{"formula": "Sr3Fe2RuO9", "sg": "P-3m1", "xc": "r2SCAN+U", "calculated insulating-spin bandgap [eV]": 1.58}